DFT results

1. Cu₂CrS₄ (space group #121): r²SCAN+rVV10 volume 19.3 Å³/atom
2. In3AlN4 (space group R3m): HISS volume 13.9 Å³/atom
3. KCuS (space group #194): DFT-LDA volume 19.9 Å³/atom
4. Ga3AlP3N (space group R3m): PET-OMat-S (machine-learned potential) volume 18.2 Å³/atom
5. HfCrN (space group #129): HISS volume 11.7 Å³/atom
6. AlAg₂InO₄ (space group #164): PET-OMAD-S+D3(BJ) (machine-learned potential) volume 12.5 Å³/atom
7. AuBiF4 (space group I41/amd): vdW-DF volume 17.0 Å³/atom
8. Cu2P (space group Fm-3m): optB86b-vdW volume 13.6 Å³/atom
9. NaLi₃B₂F₁₀ (space group #12), under biaxial strain of +0.5% in the (001) plane: WC volume 11.0 Å³/atom
10. In₆NP₄As (space group #146), under biaxial strain of -1% in the (0001) plane: GFN1-xTB (tight binding) volume 24.6 Å³/atom
11. IrPtGe₄ (space group #123): HSE06 hybrid DFT volume 17.5 Å³/atom
12. ordered ZnIn₀.₅Ga₀.₅ (space group #123): rVV10 (remark: doubtful: it relaxed to a cell whose proportions differ from the given one's by over 8%) volume 20.2 Å³/atom
13. CdHg5S2Se4 (space group P1), -1% biaxial strain in the (001) plane: r²SCAN+D3(BJ) volume 27.5 Å³/atom
14. HfSc₃Co₂ (space group #42): HSE06 hybrid DFT volume 18.4 Å³/atom
15. Ni₄Al (space group #87): HSE06 hybrid DFT volume 10.9 Å³/atom
16. TiNiAgAl (space group #216), at 8 GPa: DFT (PBEsol) volume 13.6 Å³/atom